Simulation summary

Formula & Space group & Functional & Volume [Å³/atom] \\
\hline
Mg4Zn2In & R-3m & PET-MAD-S 1.6 (machine-learned potential) & 20.6 \\